First-principles data

With PBE+D3, we obtain for the (100) surface of InGaAlN3 (P21) (14.7 Å film) an ionisation energy of 5.50 eV. Calculations on an ultrathin sheet of β-magnesium dichloride (1-layer) with DFT-LDA yield an ionisation energy of 8.85 eV.